Crystal  Symmetry  System  Method  Result
BiGa2S4  P4/nnc  -  DD-r2SCANH with spin-orbit coupling  DD-r²SCANH direct–fundamental gap difference E_g,dir − E_g 0.24 eV
orthorhombic cadmium stannate  -  -  HSE06 hybrid DFT  calculated minimum direct band gap 2.09 eV
CuNbO3F  P-1  -  r2SCAN+U  bulk modulus B 110 GPa
Hg3Cd8RuSe12  P1  NSP calculation  r2SCAN+rVV10  atomic volume 27.7 Å³ per atom
Cs2Si2Se5  C2/c  (010)-oriented surface  r2SCAN+rVV10  E_surf 0.20 J/m^2
Hf2Ag  I4/mmm  -  r2SCAN meta-GGA  bulk modulus B 121 GPa
Y4Fe3Al16  P4/mmm  -  r2SCAN meta-GGA  atomic volume 17.8 Å³ per atom
YCu2ScTe4  P2/m  -  r2SCAN+rVV10  calculated band-gap energy 0.31 eV